Computed values

InN in P63mc, no. 186, I2 stacking fault on (0001), under 3% compressive strain along the plane's normal, counting the work against that constant stress | r2SCAN meta-GGA (remark: not checked against measurements) | fault energy per unit area: 118 mJ/m²
bare ruthenium(0001), reaction CH3O3S* + H2 → MeSO3H + H* at a full inhibitor layer of methanesulfonic acid (bound by MeSO3H → CH3SO3* + ½ H2; 5.7 per nm²), 1.57 nm² cell | RPBE//r²SCAN+rVV10 (remark: r2SCAN+rVV10 missed its lab check on layers' densities and losses; a higher saddle may lie on the way; the reference surface relaxed to a lower form) | ETS − EIS, with the adsorbed state as initial state (IS): 1.14 eV | saddle-point energy relative to the isolated reactants: 0.98 eV
beta-Si3N4, C_i, net spin 1 μB at charge +1 and 2 μB at charge 0, in a metastable form at charge +1 | HSE06 hybrid DFT (remark: such energies were too low in their lab check) | vertical luminescence energy for conduction-band electron capture, initial defect charge +1: 1.96 eV | vertical photoionisation energy for hole release from charge state +1: 3.80 eV
α-cristobalite SiO2(101) surface with 4.9 NH2/nm², band of the scissor of NH2 bonded to Si (3 modes per cell) at the reacting site before the step N-H* + Hf(NEtMe)4 → N-Hf(NEtMe)3* + HNEtMe, 1.6 nm² cell | rev-vdW-DF2 (remark: such values missed their lab check in r2SCAN+rVV10; one of several forms of this termination) | ω_harm (intensity-weighted mean): 1529 1/cm
SnO2 (P42/mnm) doped on the O site at an atomic ratio H/(H + O) = 1.56% (8.6×10²⁰ cm⁻³), periodic array of neutral dopants, at the undoped r2SCAN lattice, no spin-orbit coupling | LAK on r²SCAN geometries (remark: not checked against measurements) | v_doped/v_undoped (band velocity at the Fermi surface, supercell folding corrected): 0.84 | unfolded spectral weight at the Fermi level: 85 % | site-projected band weight on H (Fermi surface): 0.6 % | percentage contribution of the replaced atom to the undoped band at the Fermi level: 0.7 %
wurtzite Al0.67Sc0.33N with La on 8.33% of the cation sites, stress-free, one quasi-random Al28Sc16La4N48 cell | r²SCAN+rVV10 (remark: not checked against measurements) | unit-cell dimension a: 3.329 Å | c-axis lattice constant: 5.098 Å
surface step AlH3(N(CH3)3)* → AlH2(N(CH3)3)* + H* on the Al/Co-terminated CoAl(110) surface | rev-vdW-DF2 (remark: this method puts whole depositions too far uphill) | ΔE of reaction with adsorbates at infinite separation: -0.15 eV
second intermediate in the aqueous cleavage of the Si-P bond of SiH2(OH)-PH2 (a cluster model of phosphorus-doped silicon) by F⁻, 3 further explicit waters, etchant at 1 mol/L, associative path; at this point: with the bond broken and a new group on the center | B3LYP-D4/C-PCM | Si(central)–P(leaving) bond length: 4.033 Å | length of the new Si-F bond: 1.638 Å | entering group–reaction centre–leaving group bond angle: 90 °
AlCpI adsorbed on Al/Ni-terminated NiAl(110) | r²SCAN+rVV10//rev-vdW-DF2 (remark: the same calculation in rev-vdW-DF2 missed its lab check; some starts fell apart, so it may be short-lived) | formation energy ΔEf with respect to solid aluminum and gaseous CH4, HI and H2: 3.80 eV
cation–anion codoped Pca2₁ ZrO2 (La on 3.12% of cation sites, F on 1.56% of anion sites), stress-free, one quasi-random Zr31LaO63F cell | r²SCAN+rVV10 | volume per cation: 34.31 Å³ | mean polar shift of the anions from ideal fluorite positions: 0.285 Å
tetragonal (P42/nmc) Hf0.5Zr0.5O2 with Al on 12.5% of the cation sites, Si on 6.25% of the cation sites and compensating vacancies on 3.12% of the O sites, stress-free, one quasi-random Hf13Zr13Al4Si2O62 cell | r²SCAN+rVV10 (remark: the tetragonal cell is distorted, and is tetragonal only on average) | mean net Bader charge of Al: 2.59 e | mean net Bader charge of Hf: 2.73 e | mean net Bader charge of Zr: 2.69 e | mean net Bader charge of Si: 3.30 e | mean net Bader charge of O: -1.41 e
dissociative ionization of gaseous Rh(SiH3)(CO)3 to Rh(CO)3⁺ + SiH3 + 2e⁻ by electron impact | r²SCAN-D4//ωB97X-D3(BJ) (remark: not checked against measurements) | thermochemical threshold at 0 K: 10.43 eV
As + La system (two neutral atoms in free space), lowest electronic state found, spin-unrestricted | scalar-relativistic r²SCAN | expectation value of S² at a separation of 1.3 Å: 2.00 | expectation value of S² at a separation of 1.4 Å: 2.00 | expectation value of S² at a separation of 1.5 Å: 2.00 | expectation value of S² at a separation of 1.6 Å: 0.72 | expectation value of S² at a separation of 1.8 Å: 0.41 | expectation value of S² at a separation of 2 Å: 0.00
reaction CHCHO* + O* → CHCO* + OH* on the Mo(111) surface | RPBE//rev-vdW-DF2 (remark: not checked against measurements) | ΔE of reaction with adsorbates at infinite separation: 0.19 eV
atomic O adlayer on N/Ti-terminated TiN(100), 1.07 nm² cell | rev-vdW-DF2 (remark: not checked against measurements) | ΔEf per adsorbate at 0.9 nm^-2 vs. O2(g), mean: -3.04 eV | ΔEf per adsorbate at 3.7 nm^-2 vs. O2(g), mean: -2.79 eV | ΔEf per adsorbate at 5.6 nm^-2 vs. O2(g), mean: -2.56 eV
diamond cubic Si, (Zn_Si–As_Si) defect complex, charge 0, spin 1/2, about Cs symmetry, nucleus: Si with 4 Si at 2.36 to 2.37 Å, 3.83 Å from the atom with the most spin, mean of 2 alike | HSE06 hybrid DFT (remark: the isotropic part lacks core polarization) | isotropic part of the ²⁹Si hyperfine tensor: -12.1 MHz | ²⁹Si dipolar hyperfine coupling T (A∥ = a_iso + 2T): -4.59 MHz